DFT results

rhodium aluminide (RhAl) (Pm-3m, #221), random distribution of Al on the Rh sublattice, c = 11.8/100 per lattice site, or 24% relative to Rh sites only, static ions, directional average
functional: PBEsol + Kubo-Greenwood
remark: not checked against measurements; a cell changed shape, which a film might not allow
residual electrical resistivity: 95.8 μΩ cm
residual resistivity per unit defect concentration: 8.1 μΩ cm per % of sites